DFT results

When BeCuAuSiSe4 (space group I-4, #82) is calculated with DFT-PBEsol (remark: doubtful: the cell and its end members may not have kept one structure), the alloy formation enthalpy from the I-42m parent compounds BeCu2SiSe4 and BeAu2SiSe4 is 5.149 meV per atom.